Simulation summary

| crystal | space group | system | method | E_form at the VBM (q = +2) [eV] | E_form at the VBM (q = +1) [eV] | E_form at the VBM (q = 0) [eV] | E_form at the VBM (q = -1) [eV] | E_form at the VBM (q = -2) [eV] |
|---|---|---|---|---|---|---|---|---|
| La3BO3N2 | Pnma | C on O's site, site 4c at 0.4 0.25 0.42, in the growth that favours it most | r²SCAN with HSE06 band edges | 0.23 | 0.85 | 2.19 | 3.59 | 5.58 |